1. the aqueous oxidation of the Si-Si bond of Si(SiH3)F2-SiH3 (a cluster model of silicon) by HO2⁻, 1 further explicit water, etchant at 1 mol/L, an alternative to the lowest path found, multistep oxidation: DLPNO-CCSD(T)/CBS//B3LYP-D4 plus ωB97M-V/SMD solvation (remark: this method missed its lab check; rough, as a constrained structure stands in for a saddle; with so few waters the barrier may be far off) Gibbs energy barrier at 25 °C (largest rise from the reactants or any minimum reached first) 28.1 kJ/mol
2. Cl transfer to the surface (AlCl₃* → AlCl₂* + Cl*) on the Al-terminated Al₃Ti(110) slab with a preadsorbed I layer of 6.4 atoms nm⁻², periodic surface cell of 1.4 square nanometres: harmonic transition-state theory on r²SCAN+rVV10//rev-vdW-DF2 (remark: the same calculation in rev-vdW-DF2 missed its lab check on clean surfaces' barriers; the layer has a lower arrangement that the search missed; the saddle has no imaginary mode on a rigid slab; getting through the layer probably has a higher barrier; the saddle is mainly another motion than the bond's breaking; may be too fast, as any rise to the separated fragments isn't counted) log10 of the reaction probability per collision from the gas (300 °C, if the layer doesn't block it) -10.7
3. InGaZnO₄ in a low-density amorphous state at 5.24 g/cm³, metal with a share of the trapped electrons at an O vacancy holding one H (charge -1; with two electrons trapped on metals): r²SCAN ΔSCF (remark: not checked against measurements; a learned potential made the glass; without the cell's charged background, about 0.2 eV higher per unit of positive charge; some sites may ionize in a larger cell; some sites include a lasting rearrangement of the glass; most sites are probably less stable than at charge +1) core-level In 3d binding-energy shift (relative to its element's mean in the defect-free film, mean over 28 sites where that is In) -0.44 eV, core-level In 3d binding-energy shift (relative to its element's mean in the defect-free film, lowest of 28 sites where that is In) -1.25 eV, core-level In 3d binding-energy shift (relative to its element's mean in the defect-free film, highest of 28 sites where that is In) 0.39 eV, core-level In 3d binding-energy shift (relative to its element's mean in the defect-free film, mean over the 12 sites where it's bonded to 4 O) -0.57 eV
4. elementary step C₂H₅* → CH₃CH* + H* on the Si-terminated (210) surface of HfSi (cell with b < c < a): harmonic transition-state theory on rev-vdW-DF2 (remark: this method missed its lab check on barriers) log10 of the forward rate constant in s⁻¹ (200 °C) 6.8, log10 of the forward rate constant in s⁻¹ (300 °C) 7.8, log10 of the forward rate constant in s⁻¹ (400 °C) 8.5, log10 of the backward rate constant in s⁻¹ (300 °C, per site at unit coverages) 3.9